DFT results

When a Rh interstitial defect (Rh_i) in 4H-carborundum (4H polytype, charge +1, spin 1, about C3v symmetry, nucleus: Si with 4 C at 1.85 to 1.88 Å, 4.0 Å from the atom with the most spin, mean of 3 alike) is calculated with DD-PBE0 on HSE06 geometries (remark: the ground state is unsure; the isotropic part lacks core polarization), the A_iso(²⁹Si) is -28.6 MHz and the ²⁹Si anisotropic HFCC A_aniso (A∥ = A_iso + 2A_aniso) is -3.41 MHz.
When the Pt-S pair (PtSi–SSi) in elemental silicon-I (charge -1, spin 1/2, about Cs symmetry, nucleus: Si with 3 Si at 2.34 to 2.52 Å, 1 S at 2.66 Å and 1 Pt at 2.79 Å, 2.79 Å from the atom with the most spin) is calculated with PBEsol on HSE06 geometries (remark: this charge is never the stable one; the isotropic part lacks core polarization), the A_iso(²⁹Si) is 6.65 MHz and the ²⁹Si anisotropic HFCC A_aniso (A∥ = A_iso + 2A_aniso) is 0.08 MHz.